Within SevenNet-l3i5 (machine-learned potential), Hf<sub>4</sub>Ta<sub>4</sub>MnRu<sub>7</sub> in P-43m is found to have a bulk modulus B of 223 GPa. CaTaIr in P4/nmm was studied in PET-MAD-S 1.6 (machine-learned potential), where its bulk modulus B equals 83 GPa. Within rigid-ion Morse (force field), ordered Sr<sub>2</sub>Si<sub>0.75</sub>Ge<sub>0.25</sub>O<sub>4</sub> in P1 is found to have a bulk modulus B of 72 GPa. Within PBEsol, MgZnGeSiAs4 in I-4 is found to have a bulk modulus B of 65 GPa. Zr<sub>2</sub>TaS<sub>6</sub> in C2/m was studied in rVV10, where its bulk modulus B equals 42 GPa. Within PET-MAD-S 1.6 (machine-learned potential), RaCa<sub>2</sub>As<sub>2</sub> in P-3m1 is found to have a bulk modulus B of 39 GPa. Rb<sub>2</sub>Ga<sub>2</sub>As<sub>2</sub>O in C2/m was studied in MACE-MPA-0+D3(BJ) (machine-learned potential), where its bulk modulus B equals 33 GPa. Within vdW-DF2, NbMo3S4Se4 in P-6m2 is found to have a bulk modulus B of 42 GPa. Within rVV10, TaWS<sub>2</sub>Te<sub>2</sub> in P-6m2 is found to have a bulk modulus B of 47 GPa. ordered AuCu<sub>2</sub>Mg<sub>0.5</sub>Zn<sub>0.5</sub> in C222 was studied in r2SCAN, where its bulk modulus B equals 133 GPa. WMo<sub>2</sub>Cr in F-43m was studied in PBEsol, where its bulk modulus B equals 289 GPa. Within EAM (force field), ordered Zr<sub>3.5</sub>Ti<sub>0.5</sub>CoAg<sub>3</sub> in I4mm is found to have a bulk modulus B of 119 GPa. K2N2Cl in C2/m was studied in PBEsol, where its bulk modulus B equals 20 GPa. Y<sub>5</sub>TiN<sub>6</sub> in C2/m was studied in PBEsol, where its bulk modulus B equals 185 GPa. AuCuIn in I4/mmm was studied in PBEsol, where its bulk modulus B equals 113 GPa. Within PET-OMat-S (machine-learned potential), Al2Ga3Sb3Se3 in Pmm2 is found to have a bulk modulus B of 31 GPa. Within SevenNet-0 (machine-learned potential), Ti3MoZn2 in Cmmm is found to have a bulk modulus B of 141 GPa. Hf2RuZn in P4/mmm was studied in PBEsol, where its bulk modulus B equals 160 GPa. Within EAM (force field), Fe<sub>12</sub>Co<sub>3</sub>Ni in Pm-3m is found to have a bulk modulus B of 174 GPa. Within PET-OMAD-S (machine-learned potential), Ag<sub>2</sub>HgSnS<sub>2</sub>Se<sub>2</sub> in P1 is found to have a bulk modulus B of 50 GPa. Within rVV10, BiSbSe<sub>2</sub>Cl<sub>2</sub> in Pm is found to have a bulk modulus B of 25 GPa. Within MACE-MPA-0 (machine-learned potential), Ti3MoCo2 in P4/mmm is found to have a bulk modulus B of 165 GPa. Within EAM (force field), NiCuAl4 in P-3m1 (remark: doubtful: it relaxed to a cell whose proportions differ from the given one's by over 8%) is found to have a bulk modulus B of 92 GPa. Within PBEsol, VPdAu in I4mm is found to have a bulk modulus B of 200 GPa. Y<sub>5</sub>NiAu<sub>4</sub> in P4/mmm was studied in PBEsol, where its bulk modulus B equals 96 GPa. Within SevenNet-0 (machine-learned potential), In<sub>4</sub>BiSb<sub>3</sub>O<sub>8</sub> in R-3m is found to have a bulk modulus B of 104 GPa. Within rVV10, Sn3ZnO4 in Pm is found to have a bulk modulus B of 27 GPa. Within PBEsol, ordered Mg<sub>0.5</sub>Zn<sub>0.25</sub>Cd<sub>0.25</sub>S in Cm is found to have a bulk modulus B of 63 GPa. Within vdW-DF-cx, KHI<sub>2</sub> in I4/mcm is found to have a bulk modulus B of 12 GPa. Within PET-OMAD-S (machine-learned potential), CaV<sub>2</sub>Ga<sub>4</sub> in I4/mmm is found to have a bulk modulus B of 105 GPa. KIrS<sub>2</sub> in P-3m1 was studied in PBEsol, where its bulk modulus B equals 78 GPa. SrTiNiAs<sub>2</sub> in I-4m2 was studied in HSE06, where its bulk modulus B equals 71 GPa.